First-principles data

DFT (r2SCAN) predicts that ScZn<sub>2</sub> (#191) has a ΔH<sub>f</sub> of -0.41 eV per atom.
r2SCAN+rVV10 predicts that Cd<sub>3</sub>Sn<sub>2</sub>TeI<sub>6</sub>Br<sub>2</sub> (#164) has a ΔH<sub>f</sub> of -0.66 eV per atom.
DFT (r2SCAN) gives Fe3Ga2 (R-3m) a ΔH<sub>f</sub> of -0.06 eV per atom.
r2SCAN+rVV10 gives Li3Ba2AgTe4 (Pmc21) a ΔH<sub>f</sub> of -1.38 eV per atom.
DFT (r2SCAN) gives NiTi<sub>2</sub>Mo<sub>14</sub>S<sub>31</sub> (#1) a ΔH<sub>f</sub> of -0.93 eV per atom.
r2SCAN+rVV10 predicts that K<sub>2</sub>Au (#194) has a ΔH<sub>f</sub> of -0.08 eV per atom.
DFT (r2SCAN) predicts that Ti<sub>2</sub>VN<sub>3</sub> (#12) has a ΔH<sub>f</sub> of -1.73 eV per atom.
DFT (r2SCAN) gives AcNiO<sub>3</sub> (#221) a ΔH<sub>f</sub> of -2.48 eV per atom.
r2SCAN+U predicts that CuV2O6 (P-1) has a ΔH<sub>f</sub> of -1.95 eV per atom.
DFT (r2SCAN) gives V<sub>9</sub>W<sub>3</sub>Fe<sub>4</sub>Sb<sub>2</sub> (#44) a ΔH<sub>f</sub> of -0.06 eV per atom.
hybrid DFT (HSE06) gives Ti<sub>7</sub>Sn<sub>16</sub>TeO<sub>48</sub> (#65) a ΔH<sub>f</sub> of -2.04 eV per atom.
DFT (r2SCAN) gives Mg<sub>2</sub>VB<sub>5</sub> (#63) a ΔH<sub>f</sub> of -0.30 eV per atom.